DFT results

Pd7InAs2 [I4/mmm] by r²SCAN → real part of the dielectric function at 633 nm -8.5, ε_2 at 633 nm 19